Computed values

GaAl₂P₂As (space group I4̄m2) by HSE06 -> calculated band gap 2.22 eV
WOCl₄ (space group I4), +0.5% biaxial strain in the (001) plane by rVV10 -> lowest optical phonon at the zone centre (negative if imaginary) 80.78 cm⁻¹